First-principles data

Within AM05, arsenic at the selenium position (As_Se) in Al2Se2Te (I4_1md) (1/16 substitution) is found to have a net spin magnetic moment per cell of 0.999 Bohr magnetons and a largest single-site spin moment (m_max) of 0.272 Bohr magnetons.

Within r2SCAN+rVV10, nickel at the rhodium position (Ni_Rh) in a sheet of AlCl6Rh (1/4 substitution) is found to have a net spin magnetic moment per cell of 1 Bohr magnetons and a largest single-site spin moment (m_max) of 1.299 Bohr magnetons.